DFT results

* In4AuPt (P4/mmm, #123): DFT (r2SCAN) unscreened plasma energy of free electrons 7.53 eV, least unscreened plasma energy over polarisations 7.36 eV, lowest plasmon 11.02 eV, plasmonic quality −ε1/ε2 at 633 nm 0.75, sunlight absorbed by an opaque piece 26 %, daylight through a 10 nm film 32 %
* Pu3CoRb2O12 (R-3m, #166): r2SCAN shifted to the HSE06 gap refractive index at 589 nm (across c) 2.47, refractive index at 589 nm (along c) 2.50